* Sc2WN4 (Fddd): MACE-MPA-0+D3(BJ) (machine-learned potential) cell volume per atom 12.9 Å³/atom
* MgScRhSn (No. 216): AM05 cell volume per atom 18.2 Å³/atom